{"formula": "CaEuTbNbO₆", "sg": "P1̄", "xc": "Boltzmann equation in r2SCAN", "share of the lattice thermal conductivity that is tunnelling between modes in r2SCAN at 300 K [%]": 23.98, "mean width of the phonons, as a share of their frequency, in r2SCAN at 300 K [%]": 3.7}
{"formula": "ZnIn₂SnO₆", "sg": "R3", "xc": "Boltzmann equation in r2SCAN", "share of the lattice thermal conductivity that is tunnelling between modes in r2SCAN at 300 K [%]": 4.32, "ratio of the best direction's lattice thermal conductivity to the worst's at 300 K by the Boltzmann equation in r2SCAN": 1.05, "lattice thermal conductivity in its worst direction at 300 K by the Boltzmann equation in r2SCAN [W/(m K)]": 6.70, "mean width of the phonons, as a share of their frequency, in r2SCAN at 300 K [%]": 2.1, "mean lattice thermal conductivity at 300 K by the Boltzmann equation in r2SCAN [W/(m K)]": 6.92}
{"formula": "LaMnSbO", "sg": "P4/nmm", "xc": "Boltzmann equation in r2SCAN", "share of the lattice thermal conductivity that is tunnelling between modes in r2SCAN at 300 K [%]": 1.29, "mean width of the phonons, as a share of their frequency, in r2SCAN at 300 K [%]": 1.5}
{"formula": "Zn₂GaO₂N", "sg": "Cmc2₁", "xc": "Boltzmann equation in r2SCAN", "share of the lattice thermal conductivity that is tunnelling between modes in r2SCAN at 300 K [%]": 0.66, "ratio of the best direction's lattice thermal conductivity to the worst's at 300 K by the Boltzmann equation in r2SCAN": 1.21, "lattice thermal conductivity in its worst direction at 300 K by the Boltzmann equation in r2SCAN [W/(m K)]": 33.05, "mean width of the phonons, as a share of their frequency, in r2SCAN at 300 K [%]": 1.0, "mean lattice thermal conductivity at 300 K by the Boltzmann equation in r2SCAN [W/(m K)]": 36.78}
{"formula": "EuMnSbF", "sg": "P4/nmm", "xc": "Boltzmann equation in r2SCAN", "share of the lattice thermal conductivity that is tunnelling between modes in r2SCAN at 300 K [%]": 2.24, "mean width of the phonons, as a share of their frequency, in r2SCAN at 300 K [%]": 1.5}
{"formula": "Y₂CrSbO₇", "sg": "Imma", "xc": "Boltzmann equation in r2SCAN", "share of the lattice thermal conductivity that is tunnelling between modes in r2SCAN at 300 K [%]": 14.49, "mean width of the phonons, as a share of their frequency, in r2SCAN at 300 K [%]": 3.6}
{"formula": "BaZn2O3", "sg": "Immm", "xc": "Boltzmann equation in r2SCAN", "share of the lattice thermal conductivity that is tunnelling between modes in r2SCAN at 300 K [%]": 9.83, "ratio of the best direction's lattice thermal conductivity to the worst's at 300 K by the Boltzmann equation in r2SCAN": 1.10, "lattice thermal conductivity in its worst direction at 300 K by the Boltzmann equation in r2SCAN [W/(m K)]": 3.94, "mean width of the phonons, as a share of their frequency, in r2SCAN at 300 K [%]": 4.8, "mean lattice thermal conductivity at 300 K by the Boltzmann equation in r2SCAN [W/(m K)]": 4.09}
{"formula": "orthorhombic Ba2SiO4", "sg": "Pnma", "xc": "Boltzmann equation in r2SCAN", "share of the lattice thermal conductivity that is tunnelling between modes in r2SCAN at 300 K [%]": 27.49, "ratio of the best direction's lattice thermal conductivity to the worst's at 300 K by the Boltzmann equation in r2SCAN": 1.31, "lattice thermal conductivity in its worst direction at 300 K by the Boltzmann equation in r2SCAN [W/(m K)]": 1.02, "mean width of the phonons, as a share of their frequency, in r2SCAN at 300 K [%]": 4.8, "mean lattice thermal conductivity at 300 K by the Boltzmann equation in r2SCAN [W/(m K)]": 1.18}
{"formula": "stannite Cu₂ZnGeS₄", "xc": "Boltzmann equation in r2SCAN", "share of the lattice thermal conductivity that is tunnelling between modes in r2SCAN at 300 K [%]": 1.78, "ratio of the best direction's lattice thermal conductivity to the worst's at 300 K by the Boltzmann equation in r2SCAN": 1.15, "lattice thermal conductivity in its worst direction at 300 K by the Boltzmann equation in r2SCAN [W/(m K)]": 8.39, "mean width of the phonons, as a share of their frequency, in r2SCAN at 300 K [%]": 2.4, "mean lattice thermal conductivity at 300 K by the Boltzmann equation in r2SCAN [W/(m K)]": 9.20}
{"formula": "GePN₃", "sg": "P2₁", "xc": "Boltzmann equation in r2SCAN", "share of the lattice thermal conductivity that is tunnelling between modes in r2SCAN at 300 K [%]": 0.12, "ratio of the best direction's lattice thermal conductivity to the worst's at 300 K by the Boltzmann equation in r2SCAN": 1.29, "lattice thermal conductivity in its worst direction at 300 K by the Boltzmann equation in r2SCAN [W/(m K)]": 49.87, "mean width of the phonons, as a share of their frequency, in r2SCAN at 300 K [%]": 0.5, "mean lattice thermal conductivity at 300 K by the Boltzmann equation in r2SCAN [W/(m K)]": 56.39}
{"formula": "ordered Mg₀.₂₅Zn₀.₇₅O", "sg": "Cm", "xc": "Boltzmann equation in r2SCAN", "share of the lattice thermal conductivity that is tunnelling between modes in r2SCAN at 300 K [%]": 0.63, "ratio of the best direction's lattice thermal conductivity to the worst's at 300 K by the Boltzmann equation in r2SCAN": 1.22, "lattice thermal conductivity in its worst direction at 300 K by the Boltzmann equation in r2SCAN [W/(m K)]": 26.29, "mean width of the phonons, as a share of their frequency, in r2SCAN at 300 K [%]": 0.9, "mean lattice thermal conductivity at 300 K by the Boltzmann equation in r2SCAN [W/(m K)]": 28.29}
{"formula": "ScAlO₃", "sg": "P6₃cm", "xc": "Boltzmann equation in r2SCAN", "share of the lattice thermal conductivity that is tunnelling between modes in r2SCAN at 300 K [%]": 5.71, "ratio of the best direction's lattice thermal conductivity to the worst's at 300 K by the Boltzmann equation in r2SCAN": 1.05, "lattice thermal conductivity in its worst direction at 300 K by the Boltzmann equation in r2SCAN [W/(m K)]": 17.29, "mean width of the phonons, as a share of their frequency, in r2SCAN at 300 K [%]": 1.3, "mean lattice thermal conductivity at 300 K by the Boltzmann equation in r2SCAN [W/(m K)]": 17.55}
{"formula": "SrZn₂O₃", "sg": "Immm", "xc": "Boltzmann equation in r2SCAN", "share of the lattice thermal conductivity that is tunnelling between modes in r2SCAN at 300 K [%]": 9.79, "ratio of the best direction's lattice thermal conductivity to the worst's at 300 K by the Boltzmann equation in r2SCAN": 1.21, "lattice thermal conductivity in its worst direction at 300 K by the Boltzmann equation in r2SCAN [W/(m K)]": 4.09, "mean width of the phonons, as a share of their frequency, in r2SCAN at 300 K [%]": 5.0, "mean lattice thermal conductivity at 300 K by the Boltzmann equation in r2SCAN [W/(m K)]": 4.52}
{"formula": "AgCd₂GaS₄", "sg": "Pmn2₁", "xc": "Boltzmann equation in r2SCAN", "share of the lattice thermal conductivity that is tunnelling between modes in r2SCAN at 300 K [%]": 5.36, "ratio of the best direction's lattice thermal conductivity to the worst's at 300 K by the Boltzmann equation in r2SCAN": 1.12, "lattice thermal conductivity in its worst direction at 300 K by the Boltzmann equation in r2SCAN [W/(m K)]": 1.81, "mean width of the phonons, as a share of their frequency, in r2SCAN at 300 K [%]": 2.2, "mean lattice thermal conductivity at 300 K by the Boltzmann equation in r2SCAN [W/(m K)]": 1.93}
{"formula": "LaPoF", "sg": "P6₃/mmc", "xc": "Boltzmann equation in r2SCAN", "share of the lattice thermal conductivity that is tunnelling between modes in r2SCAN at 300 K [%]": 2.37, "ratio of the best direction's lattice thermal conductivity to the worst's at 300 K by the Boltzmann equation in r2SCAN": 1.15, "lattice thermal conductivity in its worst direction at 300 K by the Boltzmann equation in r2SCAN [W/(m K)]": 2.91, "mean width of the phonons, as a share of their frequency, in r2SCAN at 300 K [%]": 2.0, "mean lattice thermal conductivity at 300 K by the Boltzmann equation in r2SCAN [W/(m K)]": 3.05}
{"formula": "LiScVO₄", "sg": "Imma", "xc": "Boltzmann equation in r2SCAN", "share of the lattice thermal conductivity that is tunnelling between modes in r2SCAN at 300 K [%]": 9.23, "mean width of the phonons, as a share of their frequency, in r2SCAN at 300 K [%]": 3.4}